## InGa2AsSb2 (space group I-4m2), constrained to the InGa2PSb2 lattice
PET-MAD-S 1.6 (machine-learned potential) results
bulk modulus B0: 59 GPa

## Li2ZnAl (space group Fm-3m)
DFT (PBE) results
bulk modulus B0: 39 GPa

## FeOCl-type zirconium nitride bromide, constrained to the ZrNI lattice
PBE+D3(BJ) results
bulk modulus B0: 18 GPa

## Ti2VPt (space group Fm-3m)
DFT (PBEsol) results
bulk modulus B0: 184 GPa

## GaSbO4 (space group P3121)
SevenNet-l3i5 (machine-learned potential) results
bulk modulus B0: 22 GPa

## LuBiGa2O6 (space group P4/mmm)
DFT (PBEsol) results
bulk modulus B0: 197 GPa

## HfPtSe4 (space group P2/m)
PET-OMat-S+D3(BJ) (machine-learned potential) results
bulk modulus B0: 37 GPa

## palladium monosilicide (PdSi) (space group P2_13)
DFT (PBE) results
bulk modulus B0: 148 GPa